Calculated properties

CHGNet 0.3.0 (machine-learned potential) run on ordered Sc₀.₇₅Al₀.₂₅N in Cmmm, #65, +1% uniaxial strain along [001] finished: lowest zone-center optical phonon frequency (negative if imaginary) = -118.1 1/cm
PET-MAD-S 1.6 (machine-learned potential) run on CuHfN₂ in P3m1, #156 finished: lowest zone-center optical phonon frequency (negative if imaginary) = 103.7 1/cm
DFT-PBE run on BN, isolated sheet finished: lowest zone-center optical phonon frequency (negative if imaginary) = 810.3 1/cm
DFT-r2SCAN run on InAuSb₂ in P4̄m2, #115 finished: lowest zone-center optical phonon frequency (negative if imaginary) = 37.50 1/cm
DFT-r2SCAN run on beta-Lu₂Si₂O₇ finished: lowest zone-center optical phonon frequency (negative if imaginary) = 90.81 1/cm
PET-OMAD-S (machine-learned potential) run on ordered Hg₀.₇₅Zn₀.₂₅Te in P4̄m2, #115, -1.2% biaxial strain in the (001) plane finished: lowest zone-center optical phonon frequency (negative if imaginary) = 12.16 1/cm
DFT-PBE run on Ba₂SnTiO₆ in Amm2, #38, on the lattice of Pb2SnTiO6 finished: lowest zone-center optical phonon frequency (negative if imaginary) = 92.42 1/cm, one-third of the trace of the high-frequency dielectric tensor = 4.968
GFN1-xTB (tight binding) run on In3Ga2AlN6 in P3m1 finished: lowest zone-center optical phonon frequency (negative if imaginary) = 39.59 1/cm
PET-OMAD-S (machine-learned potential) run on PtH4 in I41md, -1% biaxial strain in the (001) plane finished: lowest zone-center optical phonon frequency (negative if imaginary) = 112.2 1/cm
DFT-PBEsol run on CuAu-type NaBi, at 1.5 GPa finished: lowest zone-center optical phonon frequency (negative if imaginary) = 113.1 1/cm
SevenNet-0 (machine-learned potential) run on Mg2TiSiO6 in R3 finished: lowest zone-center optical phonon frequency (negative if imaginary) = 196.5 1/cm
DFT-PBEsol run on CdHgSe2 in P3m1 finished: lowest zone-center optical phonon frequency (negative if imaginary) = 25.74 1/cm
PET-OMat-S (machine-learned potential) run on GeSi5 in P3m1, +1.5% biaxial strain in the (0001) plane finished: lowest zone-center optical phonon frequency (negative if imaginary) = 87.28 1/cm
PET-OMat-S (machine-learned potential) run on LiAuCuTl in F4̄3m, #216 finished: lowest zone-center optical phonon frequency (negative if imaginary) = 73.40 1/cm
MACE-MPA-0+D3(BJ) (machine-learned potential) run on Ba2SrTi3O9 in Pm finished: lowest zone-center optical phonon frequency (negative if imaginary) = -85.92 1/cm
DFT-r2SCAN run on Ga2O3 in R3m finished: lowest zone-center optical phonon frequency (negative if imaginary) = 130.1 1/cm
rigid-ion Morse (force field) run on Ruddlesden-Popper Sr₂ZrO₄ in I4/mmm, #139 finished: lowest zone-center optical phonon frequency (negative if imaginary) = 73.35 1/cm
PET-OMat-S (machine-learned potential) run on TaWCr₂P₄ in Amm2, #38 finished: lowest zone-center optical phonon frequency (negative if imaginary) = 125.9 1/cm
SevenNet-0+D3(BJ) (machine-learned potential) run on ordered Cd₀.₅Hg₀.₅Te in P4̄m2, #115, +1% biaxial strain in the (100) plane finished: lowest zone-center optical phonon frequency (negative if imaginary) = 20.67 1/cm
PET-OMAD-S (machine-learned potential) run on SnSi2Ge3 in P3m1 finished: lowest zone-center optical phonon frequency (negative if imaginary) = 42.90 1/cm
PET-OMAD-S (machine-learned potential) run on wurtzite AlP in P63mc, +1% uniaxial strain along [1-100] finished: lowest zone-center optical phonon frequency (negative if imaginary) = 95.94 1/cm
DFT-PBEsol run on ordered Sn₀.₅Ge₀.₅S in R3̄m, #166 finished: lowest zone-center optical phonon frequency (negative if imaginary) = -57.85 1/cm
revPBE run on WSe2, sheet finished: lowest zone-center optical phonon frequency (negative if imaginary) = 166.7 1/cm
DFT-PBEsol run on ordered Si₀.₇₅Sn₀.₂₅ in Cm, #8 finished: lowest zone-center optical phonon frequency (negative if imaginary) = 82.06 1/cm